fluorite-type SrCl2 (Fm-3m), +1% biaxial strain in the (110) plane | PET-MAD-S 1.6 (machine-learned potential) | Tr(κL)/3 at 300 K: 2.301 W/m·K | κl,avg (300 K, no isotope scattering): 2.313 W/m·K [experiment: unstrained SrCl2 (Fm-3m): thermal conductivity 2.11 W/(m K) (ceramic, 300 K, hot-pressed, impure, corrected for 3 vol% TiO2 opacifier)]
In2AlN3 (P-3m1, trigonal), sheared by +4.5% between the [0001] and [11-20] axes | PET-OMAD-S+D3(BJ) (machine-learned potential) | Tr(κL)/3 at 300 K: 8.874 W/m·K | κL perpendicular to c at 300 K: 9.121 W/m·K | phonon thermal conductivity along the c-axis at 300 K: 8.382 W/m·K | κl,avg (300 K, no isotope scattering): 8.881 W/m·K